Computed values

Q: What does WC give for AlN in P63/mmc (remark: doubtful: it includes the strain energy of another functional's geometry)?
A: The energy relative to the wurtzite structure is 277.2 meV/atom.

Task: estimate the GFN1-xTB (tight binding) result for hexagonal gallium mononitride (GaN) in P-6m2, hexagonal.
Answer: energy relative to the wurtzite structure 586.8 meV/atom